Computed values

Crystal & Space group & Method & Optical anisotropy Δn & Refraction index \\
\hline
Nb$_2$O$_9$Sr$_4$ & P6$_3$/m & HSE06, of the electrons alone, at long wavelengths & 0.107 & 1.839 \\
Ba$_2$Ge$_3$O$_8$ & P2$_1$/c & r2SCAN0, of the electrons alone, at long wavelengths & 0.035 & 1.658 \\
magnesium hafnate & R-3 & HSE06, of the electrons alone, at long wavelengths & 0.119 & 1.886 \\
N$_2$TeTh$_2$ & I4/mmm & r2SCANh, of the electrons alone, at long wavelengths & 0.209 & 2.836 \\
Al$_2$Te$_6$Zn$_3$ & R3 & HSEsol, of the electrons alone, at long wavelengths & 0.043 & 2.686 \\
ordered Ba$_{0.5}$Sr$_{0.5}$ZrO$_3$ & P4/mmm & r2SCANh, of the electrons alone, at long wavelengths & 0.000 & 2.038 \\
CTGS (catangasite) & - & r2SCANh, of the electrons alone, at long wavelengths & 0.061 & 1.778 \\
Ca$_2$O$_3$V & P-3m1 & HSE06, on the structure from r2SCAN+U, of the electrons alone, at long wavelengths & 0.030 & 2.008 \\
In$_4$O$_9$Sc$_2$ & P-3c1 & r2SCANh, of the electrons alone, at long wavelengths & 0.056 & 2.025 \\
ordered Mg$_{0.6}$Hg$_{0.4}$Se & I-4m2 & r2SCAN, of the electrons alone, at long wavelengths & 0.176 & 2.519 \\
SrCa3O4 & R-3m & r2SCAN, of the electrons alone, at long wavelengths & 0.001 & 1.880 \\
Ba3Lu2MoO9 & P-3m1 & r2SCAN, of the electrons alone, at long wavelengths & 0.008 & 2.174 \\
GaLuO$_4$Zn & R3m & r2SCANh, of the electrons alone, at long wavelengths & 0.017 & 1.931 \\
RaSr3Ti4O12 & P4/mmm & r2SCANh, of the electrons alone, at long wavelengths & 0.002 & 2.313 \\
BaO$_8$P$_2$Si & C2/m & r2SCAN0, of the electrons alone, at long wavelengths & 0.024 & 1.609 \\
Mn$_3$O$_6$W & R-3 & HSE06, on the structure from r2SCAN+U, of the electrons alone, at long wavelengths & 0.021 & 2.180 \\